Computed values

Crystal	Case	Method	Remark	Activation barrier from reactants adsorbed at infinite separation [eV]	Activation energy of the reverse reaction from the separately adsorbed products [eV]	Coverage-induced shift of the transition-state energy from its clean-surface value, both relative to the gas phase [eV]
surface step SiH4* + Cl* → SiH3* + HCl* on the Si-terminated (112) surface of tetragonal MoSi2 with 4.8 pre-adsorbed Cl per nm²	supercell area of 1.24 nm²	optB88-vdW//rev-vdW-DF2	the same calculation in rev-vdW-DF2 missed its lab check on clean surfaces' barriers; the surface itself rearranges; the layer rearranges into a higher form than its reference, and a lower one may exist	1.50	0.86	0.49